Computed values

At the PBEsol level, LiCuAl2 (P-3m1, #164) shows a lowest zone-center optical phonon frequency (negative if imaginary) of 164.2 cm-1.